Simulation summary

1. trigonal LaHfBiO6 (P312): SevenNet-l3i5 (machine-learned potential) energy of formation -2.48 eV per atom
2. orthorhombic IrRhIn2 (Pmmm): PET-MAD-S 1.6 (machine-learned potential) (remark: doubtful: it relaxed to a cell whose proportions differ from the given one's by over 8%) energy of formation -0.33 eV per atom
3. cubic La3AlS (Pm-3m): DFT-LDA energy of formation -0.80 eV per atom
4. rhombohedral Sn4HgSeTe4 (R3m): r2SCAN meta-GGA energy of formation -0.24 eV per atom
5. ZrAgZn2 (F-43m): MS-B86bl energy of formation -0.18 eV per atom
6. Pd6In3Ti2Ga (Cmmm): SevenNet-l3i5 (machine-learned potential) energy of formation -0.57 eV per atom
7. monoclinic Cs4Bi3SbN4 (Cm): PET-OMAD-S (machine-learned potential) energy of formation -0.29 eV per atom
8. rhombohedral Hf2CSe (R3m): TM energy of formation -1.28 eV per atom
9. rhombohedral Y3InS6 (R3): r2SCAN meta-GGA energy of formation -1.99 eV per atom
10. cubic Ca3ZnO (Pm-3m): MACE-MPA-0 (machine-learned potential) energy of formation -1.28 eV per atom
11. tetragonal HfPtAuCu (I-4m2): DFT-LDA (remark: doubtful: it includes the strain energy of another functional's geometry) energy of formation -0.60 eV per atom
12. HfTi2 (P-62m): r2SCAN meta-GGA energy of formation 0.03 eV per atom